## polar orthorhombic HfO2 [Pca21, no. 29]
LDA results
remark: doubtful: it includes the strain energy of another functional's geometry
energy relative to the P21/c structure: 16.72 meV/atom